When an In atom (bonded to 5 O at 2.09 to 2.19 Å) in am-In₂O₃ (quenched structure 2, no defects) is calculated with HSE06 on r2SCAN geometries (remark: such values missed their lab check, which had only other elements; a learned potential made the glass; the sign means little, as η is near 1), the ¹¹⁵In NMR quadrupolar coupling parameter C_Q is -154 MHz.
When monoclinic (P21/c) Hf0.5Zr0.5O2 with Mn on 6.25% of the cation sites and compensating vacancies on 3.12% of the O sites (stress-free, one quasi-random Hf15Zr15Mn2O62 cell) is calculated with PBEsol (remark: not checked against measurements), the total energy relative to the ferroelectric orthorhombic phase (Pca21) is -52.6 meV per formula unit.